DFT results

[PBE] (10-11)-oriented Bi-I surface, 11.3 Å thick film: surface energy = 0.27 J/m²; vs expt.: Bi (phase not stated): mean surface energy 0.55 J/m² (523 K)